Computed values

Crystal & Symmetry & Method & Result \\
\hline
Ca4HfTi3Si4O20 & P-1 & PBE0 & lowest zone-centre optical mode frequency 72 1/cm; maximum phonon frequency ω$_{max}$ at Γ (with NAC) 1045 1/cm \\
Gd$_{3}$NbO$_{7}$ & Ama2, #40 & DFT (r2SCAN) & lowest zone-centre optical mode frequency 46 1/cm \\
stibioclaudetite (SbAsO$_{3}$) & P2$_{1}$/c, #14 & r2SCAN+D4 & lowest zone-centre optical mode frequency 36 1/cm; maximum phonon frequency ω$_{max}$ at Γ (with NAC) 814 1/cm; out-of-plane static relative permittivity ε$_{r}$ 9.33 \\
YMnNbO$_{6}$ & Cm, #8 & DFT (r2SCAN) & lowest zone-centre optical mode frequency 121 1/cm \\
Li$_{2}$Ge$_{2}$TeSe$_{2}$ & R$\bar{3}$m, #166 & r2SCAN+rVV10 & lowest zone-centre optical mode frequency -70 1/cm; maximum phonon frequency ω$_{max}$ at Γ (with NAC) 365 1/cm \\
Na2CuTiO4 & P-1 & DFT (r2SCAN) & lowest zone-centre optical mode frequency 115 1/cm \\
germanium disulfide (GeS$_{2}$) & P4$_{2}$/nmc, #137 & r2SCAN+rVV10 & lowest zone-centre optical mode frequency 41 1/cm; maximum phonon frequency ω$_{max}$ at Γ (with NAC) 464 1/cm; max. principal static dielectric constant ε$_{s}$ 10.2 \\
Ti$_{3}$Ru$_{2}$O$_{11}$ & C2/c, #15 & DFT (r2SCAN) & lowest zone-centre optical mode frequency 71 1/cm \\
hafnium nitride (HfN) & P6$_{3}$/mmc, #194 & DFT (r2SCAN) & lowest zone-centre optical mode frequency 51 1/cm; ω$_{max}$(Γ) without LO-TO splitting 568 1/cm \\
InSi2P & Pmn21 & r2SCAN+rVV10 & lowest zone-centre optical mode frequency 54 1/cm; maximum phonon frequency ω$_{max}$ at Γ (with NAC) 494 1/cm; Pekar factor 1/ε$_{∞}$ − 1/ε_0 0.0100 \\
Sr$_{2}$LaO$_{3}$ & Immm, #71 & r2SCAN+rVV10 & lowest zone-centre optical mode frequency 121 1/cm; ω$_{max}$(Γ) without LO-TO splitting 343 1/cm \\
BaCdGeS$_{4}$ & Ama2, #40 & r2SCAN+rVV10 & lowest zone-centre optical mode frequency 40 1/cm; maximum phonon frequency ω$_{max}$ at Γ (with NAC) 429 1/cm; average polar-mode frequency ⟨ω⟩ 131 1/cm \\
WMoS$_{8}$ & Amm2, #38 & r2SCAN+rVV10 & lowest zone-centre optical mode frequency 10 1/cm; maximum phonon frequency ω$_{max}$ at Γ (with NAC) 477 1/cm; max. principal static dielectric constant ε$_{s}$ 10.5 \\
lanthanum gadolinium oxide (LaGdO$_{3}$) & Pna2$_{1}$, #33 & DFT (r2SCAN) & lowest zone-centre optical mode frequency 53 1/cm \\
chromium niobate (CrNbO$_{4}$) & P2/c, #13 & r2SCAN+U & lowest zone-centre optical mode frequency 140 1/cm \\
γ-MnS & P63mc & r2SCAN+rVV10 & lowest zone-centre optical mode frequency 60 1/cm \\
Gd$_{3}$ScO$_{6}$ & P2$_{1}$/c, #14 & DFT (r2SCAN) & lowest zone-centre optical mode frequency 54 1/cm \\
Na$_{2}$Pb$_{2}$Te$_{3}$ & R$\bar{3}$m, #166 & r2SCAN+rVV10 & lowest zone-centre optical mode frequency 34 1/cm; maximum phonon frequency ω$_{max}$ at Γ (with NAC) 186 1/cm; average polar-mode frequency ⟨ω⟩ 36 1/cm \\
Sr$_{2}$B$_{6}$O$_{11}$ & P$\bar{1}$, #2 & r2SCAN+rVV10 & lowest zone-centre optical mode frequency 47 1/cm; maximum phonon frequency ω$_{max}$ at Γ (with NAC) 1643 1/cm \\
AlCrV$_{2}$O$_{8}$ & P$\bar{1}$, #2 & r2SCAN+U & lowest zone-centre optical mode frequency 112 1/cm \\
CoSnNb$_{2}$O$_{8}$ & C2/m, #12 & r2SCAN+U & lowest zone-centre optical mode frequency 69 1/cm \\
Na$_{6}$Cu$_{3}$Ti$_{2}$GeO$_{12}$ & P$\bar{1}$, #2 & r2SCAN+U & lowest zone-centre optical mode frequency 76 1/cm \\
K$_{3}$TaSeS$_{3}$ & R3c, #161 & r2SCAN+rVV10 & lowest zone-centre optical mode frequency 44 1/cm; maximum phonon frequency ω$_{max}$ at Γ (with NAC) 440 1/cm; average polar-mode frequency ⟨ω⟩ 99 1/cm \\
KLaMn2O6 & Fm-3m & r2SCAN+U & lowest zone-centre optical mode frequency -72 1/cm \\